Crystal & System & Theory & Remark & Adsorption energy before reaction (negative if bound) [eV] & Reaction energy (from the separated reactants to the separated products) [eV] & Reaction energy (from the separated reactants to the adsorbed products, before desorption) [eV] & Desorption energy of the gaseous product [eV] \\
\hline
H-passivated Si(001)-(2×1) with −1.5% biaxial in-plane strain & reaction Si2H6(g) + H* → SiH3* + SiH4(g) (exchange with a surface group; the molecule's Si atom gives one of its own H atoms to the leaving group, and takes the surface's) at a surface Si atom, 2.29 nm² cell & HSE06-D3(BJ)//r2SCAN+rVV10 & not checked against measurements & -0.51 & -0.39 & -0.60 & 0.21 \\